Computed values

Formula & Method & Remark & Cahill-Pohl minimum thermal conductivity at room temperature [W/mK] & High-T Cahill-Watson-Pohl minimum thermal conductivity [W/mK] & Longitudinal sound velocity [km/s] & Transverse sound velocity vt [km/s] \\
\hline
InGaSiO$_{x}$ glass (In:Ga:Si = 71:19:10) & r2SCAN+rVV10 & a learned potential made the glass & 0.93 & 1.0 & 5.07 & 2.56 \\